According to PBEsol+DMFT, ZnPdLa2As2O2 (space group P-4m2, No. 115) has a largest lasting moment of a d shell in the paramagnet of 0.056 μB and a largest instantaneous moment of a d shell of 0.767 μB.
According to PBEsol+DMFT, a neutral Mn-on-Hf antisite defect (14-fold site) in MnHf6As2 (space group P31m, No. 157) (27-atom supercell) has a largest lasting moment of a d shell in the paramagnet of 1.828 μB and a largest instantaneous moment of a d shell of 2.624 μB.
At the PBEsol+DMFT level, Fe25Ir2 (space group I4/mmm) (middle pair) shows a largest lasting moment of a d shell in the paramagnet of 0.666 μB and a largest instantaneous moment of a d shell of 1.956 μB.
At the PBEsol+DMFT level, VInBaF6 (space group P3m1, No. 156) shows a largest lasting moment of a d shell in the paramagnet of 1.963 μB and a largest instantaneous moment of a d shell of 2.082 μB.
At the PBEsol+DMFT level, ZnTiZr4 (space group P4/mmm, No. 123) shows a largest lasting moment of a d shell in the paramagnet of 0.246 μB, a largest instantaneous moment of a d shell of 1.666 μB and a mass enhancement of the quasiparticles of 1.059.
According to PBEsol+DMFT, a neutral Ga-on-Cr antisite defect in Al2GaCr (space group I4/mmm, No. 139) (32-atom supercell) has a largest lasting moment of a d shell in the paramagnet of 1.897 μB and a largest instantaneous moment of a d shell of 2.629 μB.
At the PBEsol+DMFT level, SnCoNa2O4 (space group P2/m, No. 10) shows a largest lasting moment of a d shell in the paramagnet of 2.881 μB and a largest instantaneous moment of a d shell of 2.903 μB.
According to PBEsol+DMFT, a neutral Pt vacancy (next to 2 Pt, 8 Si and 4 W) in Pt2WTiSi4 (space group P4/mmm, No. 123) (32-atom supercell) has a largest lasting moment of a d shell in the paramagnet of 0.206 μB and a largest instantaneous moment of a d shell of 1.642 μB.
At the PBEsol+DMFT level, a neutral Br vacancy in Ag2RhBr6 (space group P-31m) (27-atom cell) shows a largest lasting moment of a d shell in the paramagnet of 0.045 μB and a largest instantaneous moment of a d shell of 1.161 μB.
According to PBEsol+DMFT, a (110)-oriented film of InCuTiMg (~11 Å thick) has a largest lasting moment of a d shell in the paramagnet of 0.621 μB, a largest instantaneous moment of a d shell of 1.799 μB and a mass enhancement of the quasiparticles of 1.417.
At the PBEsol+DMFT level, Fe3As (space group P6_3/mmc, No. 194) shows a largest lasting moment of a d shell in the paramagnet of 1.860 μB, a largest instantaneous moment of a d shell of 2.374 μB and a mass enhancement of the quasiparticles of 5.093.
According to PBEsol+DMFT, AgNbHf2 (space group P4/mmm, No. 123) has a largest lasting moment of a d shell in the paramagnet of 0.176 μB, a largest instantaneous moment of a d shell of 1.746 μB and a mass enhancement of the quasiparticles of 1.056.
According to PBEsol+DMFT, VCrIr6 (space group P-6m2) has a largest lasting moment of a d shell in the paramagnet of 0.348 μB and a largest instantaneous moment of a d shell of 2.062 μB.
At the PBEsol+DMFT level, an ultrathin sheet of VMoS4 shows a largest lasting moment of a d shell in the paramagnet of 0.297 μB and a largest instantaneous moment of a d shell of 1.791 μB.
At the PBEsol+DMFT level, Mo3WSe6Te2 (space group Pm, No. 6) shows a largest lasting moment of a d shell in the paramagnet of 0.077 μB and a largest instantaneous moment of a d shell of 1.764 μB.
At the PBEsol+DMFT level, a Br-on-Te substitution in RhLa6Te2 (space group P-62m, No. 189) (Br doping level: 25%) shows a largest lasting moment of a d shell in the paramagnet of 0.039 μB and a largest instantaneous moment of a d shell of 1.220 μB.
According to PBEsol+DMFT, an O-on-N substitution in manganese mononitride (MnN) (space group I4/mmm, No. 139) (sublattice concentration 1/16) has a largest lasting moment of a d shell in the paramagnet of 3.533 μB and a largest instantaneous moment of a d shell of 3.751 μB.
At the PBEsol+DMFT level, a (110)-oriented film of Ru2WSi (thickness ≈ 8 Å, indices referred to the ordered cell) shows a largest lasting moment of a d shell in the paramagnet of 0.087 μB, a largest instantaneous moment of a d shell of 1.482 μB and a mass enhancement of the quasiparticles of 1.104.
According to PBEsol+DMFT, AlGa4Co (space group I4/mcm, No. 140) has a largest lasting moment of a d shell in the paramagnet of 0.081 μB and a largest instantaneous moment of a d shell of 1.349 μB.
At the PBEsol+DMFT level, a C-on-N substitution (next to 6 Nb) in Nb2TiN3 (space group P-6m2, No. 187) (sublattice concentration 1/12) shows a largest lasting moment of a d shell in the paramagnet of 0.220 μB and a largest instantaneous moment of a d shell of 1.591 μB.
According to PBEsol+DMFT, a (100) slab of Al2PtRhLa (space group P4/nmm, No. 129) (d_slab = 6.5 Å) has a largest lasting moment of a d shell in the paramagnet of 0.053 μB, a largest instantaneous moment of a d shell of 1.153 μB and a mass enhancement of the quasiparticles of 1.023.
According to PBEsol+DMFT, a neutral Ti vacancy (site 2 of 2) in ZrTi4NbN6 (space group P2/m) (24-atom cell) has a largest lasting moment of a d shell in the paramagnet of 0.090 μB and a largest instantaneous moment of a d shell of 1.590 μB.
At the PBEsol+DMFT level, a (100) slab of GaNi4Fe3 (space group I4/mmm, No. 139) (d_slab = 3.5 Å) shows a largest lasting moment of a d shell in the paramagnet of 2.660 μB and a largest instantaneous moment of a d shell of 2.827 μB.
According to PBEsol+DMFT, a Fe-on-Mn substitution in MnTa2Se4 (space group P-1, No. 2) (sublattice concentration 1/4) has a largest lasting moment of a d shell in the paramagnet of 4.052 μB and a largest instantaneous moment of a d shell of 4.133 μB.